DFT results

According to hybrid DFT (HSE06), Ag at the Cd position in monoclinic CdSeTe4Zn4 (Cm) (substitution level 1/5) has a substitution energy of 1.81 eV.

According to SevenNet-l3i5 (machine-learned potential), Cr at the Fe position in monoclinic B4Co2FeNi (Pm) (substitution level 1/4) has a substitution energy of -0.03 eV.

According to DFT (r2SCAN), Hf at the Zr position (site 3 of 3) in tetragonal RuZr5 (P4/mmm) (substitution level 1/20) has a substitution energy of 0.07 eV.

According to PET-OMat-S (machine-learned potential), Zn substituting for Au in Au2AgIn2Sn (P-4m2) (1 in 8) has a substitution energy of 0.56 eV.

According to MACE-MPA-0+D3(BJ) (machine-learned potential), Rh at the Nb position in fergusonite NbO4Y (substitution level 1/4) has a substitution energy of 8.35 eV.

According to DFT (LDA), Cl substituting for S in Y2S2Se (Immm) (1 in 14) (remark: doubtful: it includes the strain energy of another functional's geometry) has a substitution energy of 0.11 eV.

According to DFT (r2SCAN), Sn substituting for In (next to 1 As and 3 Sb) in In2Al4AsSb5 (P1) (1 in 4) has a substitution energy of 1.10 eV.

At the r2SCAN+SOC level, Sn at the Ga position (12-fold site) in hexagonal Ga2Ir (P-62m) (substitution level 1/18) shows a substitution energy of 1.07 eV.

According to N12, Ti at the Zr position in beta-SiZr (Cmcm) (substitution level 1/12) has a substitution energy of 0.59 eV.

At the SG4 level, Y substituting for Pd in pyrite-type PdN2 (Pa-3) (1 in 8) (remark: doubtful) shows a substitution energy of -3.01 eV.

At the PET-OMat-S (machine-learned potential) level, Ga substituting for Zn in Sr2PtZn (Amm2) (1 in 6) shows a substitution energy of -0.30 eV.

At the DFT (LDA) level, Ga at the Mo position in ε-MoO3 (substitution level 1/8) (remark: doubtful: it includes the strain energy of another functional's geometry) shows a substitution energy of 4.78 eV.

At the DFT-PBEsol level, Sn at the Pb position in trigonal LaPbPd (P31m) (substitution level 1/9) shows a substitution energy of -0.56 eV.

At the rVV10 level, vanadium at the Ta position (site 2 of 2) in monoclinic HfSe8Ta2Zr (Cm) (substitution level 1/4) shows a substitution energy of 0.18 eV.

At the hybrid DFT (HSE06) level, K substituting for Ti in Ti2Rh (I4/mmm) (1 in 18) shows a substitution energy of 6.58 eV.

According to BEEF-vdW, Bi at the Se position (site 1 of 2) in 3R-NbSe2 (substitution level 1/32) (remark: doubtful: it includes the strain energy of another functional's geometry) has a substitution energy of 1.52 eV.